compound & case & method & remark & diffusion barrier for 10 Å of travel starting at the global-minimum site [eV] \\
\hline
magnesium interstitial in amorphous Si4O5N2 & charge state 0, averaged over cells & r2SCAN+rVV10 on r2SCAN geometries & not checked against measurements; a learned potential made the glass; a lower path may be missing & 2.54 \\
interstitial Ir in Si-rich a-SiN:H (13 at.% H) & charge state 0, averaged over cells & HSE06 on r2SCAN geometries & not checked against measurements; the glass is a bond-switching model; a lower path may be missing & 4.33 \\